First-principles data

Task: estimate the r2SCAN result for Ca2H2O2ClBr (space group P3m1).
Answer: V/N 16.6 Å³ per atom

Task: estimate the mBEEF result for zinc-blende BeS (+1% biaxial strain in the (110) plane).
Answer: ΔE vs. the undeformed cell 1.892 meV/atom and mean in-plane stress σ∥ (positive = tensile) 2.241 GPa

Task: estimate the r2SCAN result for InGaAl2Sb3As (space group Cm).
Answer: mean separation ⟨d⟩ between arsenic and its 4 closest neighbors 2.558 angstrom and mean separation ⟨d⟩ between antimony and its 4 closest neighbors 2.698 angstrom

Q: What does LDA give for BaSr2CaO4 (space group Cmmm)?
A: The V/N is 16.4 Å³ per atom.

Q: What does r2SCANh+SOC give for HgZn3S3Te (space group R3m) (-0.8% uniaxial strain along [1-100]) (remark: doubtful: the gap is so narrow that the bands may be crossed or inverted)?
A: The computed smallest direct gap is 0.275 eV.

Q: What does r2SCAN+D3(BJ)-ATM give for Sr2Cu2MgO2Se2 (space group I4/mmm) (remark: without LO-TO splitting)?
A: The highest Γ-point phonon frequency is 561 cm-1.

Task: estimate the HSE06 result for ScFe4Au (space group F-43m).
Answer: V/N 14.8 Å³ per atom

Q: What does r2SCAN+rVV10 give for WTiS2Se2 (space group R3m) (remark: without LO-TO splitting)?
A: The highest Γ-point phonon frequency is 407 cm-1.

Task: estimate the HSE06 result for ScNbCr4 (space group F-43m).
Answer: V/N 13.9 Å³ per atom

Task: estimate the r2SCAN result for FeRh4Ge3 (space group P4/mmm) (on the lattice of FeCo4Ge3).
Answer: net magnetization 0.48 μ_B/atom

Q: What does HISS+SOC give for Na2Ga2OSe3 (space group C2) (+1% uniaxial strain along [010])?
A: The computed bandgap is 3.21 eV.

Task: estimate the vdW-DF2 result for V2Ir3Sn (space group P4/mmm) (remark: without LO-TO splitting).
Answer: highest Γ-point phonon frequency 258 cm-1

Task: estimate the r2SCAN result for Ca4Zn (space group I4/m) (on the lattice of Sr4Zn).
Answer: lowest optical phonon frequency at Γ (imaginary shown as negative) 59.28 cm-1

Task: estimate the PBEsol result for GeNbSi2C3Sn (space group Cm) (on the lattice of GePbSi2C3Sn).
Answer: lowest optical phonon frequency at Γ (imaginary shown as negative) 108.3 cm-1

Task: estimate the LDA result for Ca2SbPtN2 (space group Pmmm).
Answer: V/N 17.3 Å³ per atom

Task: estimate the LDA result for HgAlSe (space group P-6m2) (remark: doubtful: it includes the strain energy of another functional's geometry).
Answer: ΔHf -0.32 eV atom⁻¹

Q: What does PBEsol+DMFT give for NbNi4Al5 (space group P4/mmm)?
A: The maximum long-time d-shell magnetic moment in the paramagnetic phase is 0.072 μB, the largest instantaneous d-shell moment m_inst is 1.717 μB and the quasiparticle mass renormalisation is 1.151.

Task: estimate the LDA result for SiP (space group P63mc).
Answer: electronic density of states near the Fermi level (within about 0.2 eV) 0.293 states/eV per atom and ⟨vF⟩ 7.680 10⁵ m/s

Task: estimate the HSE06 result for CoIrGe2 (space group Pmn21) (+2% uniaxial strain along [010]) (remark: doubtful: it relaxed to a cell whose proportions differ from the given one's by over 8%).
Answer: electronic density of states near the Fermi level (within about 0.2 eV) 0.164 states/eV per atom, ΔE vs. the undeformed cell 3.938 meV/atom and uniaxial stress (tension positive) 4.712 GPa

Task: estimate the r2SCAN+D3(BJ)-ATM result for L21 TiCu2Al (+2% biaxial strain in the (110) plane, other dimensions held).
Answer: computed bandgap 0.00 eV

Task: estimate the PBEsol result for La2InCuSi2 (space group P-6m2) (on the lattice of La2AgCuSi2).
Answer: computed bandgap 0.00 eV

Q: What does TASK give for Li2PtS2 (space group Cmc21)?
A: The orientationally averaged effective hole mass (harmonic average) is 1.062 m0.

Q: What does PBEsol give for Y2SSeH2 (space group P-3m1)?
A: The V/N is 15.3 Å³ per atom.

Task: estimate the r2SCAN0 result for ordered In0.25Ga0.75P (space group P3m1) (-3.6% biaxial strain in the (10-10) plane, other dimensions held).
Answer: computed bandgap 2.30 eV